Calculated properties

HSE06 (partly with r2SCAN force constants) + T-matrix predicts that Co on Si's site in diamond cubic Si [Fd-3m] (charge +1) (remark: not checked against measurements; from a small supercell, whose images affect the defect strongly) has a lowest resonance frequency of phonon scattering from scattering phase shifts, sharp and broad resonances alike of 3.0 THz.

HSE06 gives an O vacancy with added 2 F near the interface of amorphous La2O3 on amorphous SiO2 (0.5 Å into the amorphous La2O3 from interface 1) (remark: one site in one model) a total spin magnetisation in charge state -2 of 0.00 μB.

harmonic transition-state theory on RPBE//rev-vdW-DF2 predicts that the bimolecular surface reaction of Zn(C2H5)2 and WOF4 adsorbates to Zn(C2H5)2F and WOF3 adsorbates on the (110) face of tungsten (remark: only an estimate, as no saddle converged; further bonds break past the saddle) has a log10 of the forward rate constant in site⁻¹ s⁻¹ at 200 °C and unit coverages of -13.1, a log10 of the forward rate constant in site⁻¹ s⁻¹ at 300 °C and unit coverages of -8.5 and a log10 of the forward rate constant in site⁻¹ s⁻¹ at 400 °C and unit coverages of -5.3.

ωB97M-V/SMD//B3LYP-D4 predicts that H3PO4 attack on a Ga(OH)2(H2O)-SbH2 cluster representing GaSb with Ga–Sb bond rupture in aqueous medium (3 added explicit waters, c(etchant) = 1 mol/L, via initial addition of the new group to the metal) (remark: this method missed its lab check; the vibrations don't confirm a saddle; includes the metal's uptake of water; the metal may hold too few waters) has an electronic energy of TS3 (Ga-Sb bond cleavage) relative to the separated reactants of -52.2 kJ mol⁻¹.

HSE06 predicts that N_O-N_O in cubic yttria [Ia-3] (charge +2, spin 1, about C2 symmetry, nucleus: Y with 4 O at 2.18 to 2.21 Å and 2 N at 2.36 Å, 2.36 Å from the atom with the most spin) (remark: the isotropic part lacks core polarization) has a smallest-magnitude principal value of the ⁸⁹Y hyperfine tensor of 1.89 MHz, a ⁸⁹Y hyperfine A-tensor eigenvalue of second-largest magnitude of 11.3 MHz and an yttrium-89 principal hyperfine coupling of greatest magnitude of 12.2 MHz.

HSE06 on r2SCAN geometries gives an In atom (bonded to 5 O at 2.03 to 2.28 Å) in amorphous ternary oxide containing indium and zinc in a mole ratio of 1 to 2 (melt-quench model no. 4, without defects) (remark: such values missed their lab check, which had only other elements; a learned potential made the glass) a ¹¹⁵In C_Q of 130 MHz.

HSE06 on r2SCAN geometries predicts that a Ga atom (bonded to 4 O at 1.86 to 1.90 Å) in amorphous ternary oxide containing indium and gallium in a mole ratio of 1 to 1 (melt-quench model no. 8, without defects) (remark: such values missed their lab check; a learned potential made the glass) has a ⁷¹Ga C_Q of -13.2 MHz.

RPBE//rev-vdW-DF2 gives N2 adsorbed on Ru(0001) precovered with 1.3 dmbd per nm² (1.59 nm² cell, dmbd: 2,3-dimethylbutadiene) (remark: the same calculation in rev-vdW-DF2 missed its lab check on clean surfaces; the clean surface's cell may differ in width) a shift in adsorption energy vs. the clean surface (positive if weaker) of 0.04 eV.

LAK on r2SCAN geometries gives an O atom (bonded to 2 In and 2 Ga; 3.90 Å from the defect) at interstitial H (charge +1; as a hydroxyl; nearest metals Zn at 2.4 Å, Ga at 2.4 Å, In at 2.6 Å, In at 2.6 Å and In at 2.7 Å) in amorphous multicomponent oxide with In, Ga and Zn cations in a mole ratio of 1:2:1 (remark: such values missed their lab check; a learned potential made the glass) a ¹⁷O NMR quadrupolar coupling parameter C_Q of 4.25 MHz.

RPBE predicts that Pt interface diffusion at the Rh(111) ∥ α-quartz SiO2(0001) CSL interface (O-terminated) (13:4 coincidence cell, rotation angle 13.9°, SiO2 strained by -1.5% and -1.5%) (remark: the same calculation in r2SCAN missed its lab check; an idealized interface) has an energy difference between substitutional Pt and the most stable state of Pt there of 0.00 eV, an E(Pt_Rh + V_Rh pair) − E(most stable Pt state there) of 0.18 eV and an energy of interstitial or interstitialcy Pt above the most favourable Pt configuration there of 1.12 eV.

RPBE//rev-vdW-DF2 gives the reaction Ir(MeCp)(cod)* → Ir(cyclo[CCH2CH2CHCHCH2CH2CH])(MeCp)* + H* on Ir(111) precovered with 3.7 NH per nm² (1.61 nm² cell, cod: 1,5-cyclooctadiene) (remark: the layer has a lower arrangement that the search missed; the search may have missed a lower arrangement of the layer; it binds differently on the clean surface; the clean surface's value is doubtful) a transition-state energy relative to that on the clean surface, both referenced to the gas phase of 0.02 eV.

r²SCAN gives substitutional Ru on the Al sublattice at the Al3Sc(111)/N-terminated wurtzite AlN(000-1) coincidence interface (solute coverage 1 atom per 1.16 nm², 4:13 coincidence cell, 13.9° rotation, AlN strained 3.2% and 3.2%) (remark: not checked against measurements; an idealized interface, with no sites tried inside the AlN; the solute relaxes over 1 Å off that site) a min E_seg vs. substitutional solute in bulk Al3Sc (E_seg < 0: segregation favored) of -0.73 eV.

ωB97X-D3(BJ) predicts that the gas-phase ligand-exchange TS for RuOF4 + SiH(CH3)3 → RuH(O)F3 + SiF(CH3)3 (on the singlet surface) has an imaginary-mode wavenumber (magnitude) of 182 1/cm, a ruthenium–silicon interatomic distance for the additional bond joining the reactants of 3.07 Å, a bond order (Mayer) of the additional Ru···Si bonding interaction between the reactants of 0.18 and a Hirshfeld group charge Q of the atoms originating from the first reactant of -0.19 e.

r²SCAN gives an O atom (bonded to 3 Ga at 1.82 to 1.94 Å) in amorphous ternary oxide containing indium and gallium in a mole ratio of 1 to 5 (melt-quench model no. 4, without defects) (remark: such values missed their lab check; a learned potential made the glass) a ¹⁷O NMR quadrupolar coupling parameter C_Q of 4.25 MHz and a ηQ of 0.57.

ωB97X-D3(BJ) predicts that the transition state of the gas-phase protolysis Ru(acac)2(CO)2 + H2O2 → Ru(acac)(OOH)(CO)2 + Hacac (singlet path; Hacac: acetylacetone (enol), acac: acetylacetonate) has an imaginary-mode wavenumber (magnitude) of 111 1/cm and a Hirshfeld group charge Q of the atoms originating from the first reactant of 0.09 e.

r2SCAN on r2SCAN+rVV10 geometries predicts that the adsorbed product of the step AlMe2(OiPr) → AlMe(OiPr)* + Me* on uncovered (111) face of platinum (θ = 0.94 nm⁻²) (remark: the program warned about the relaxation's electronic state; the product may have lower forms) has a work function with the adsorbate present of 4.83 eV.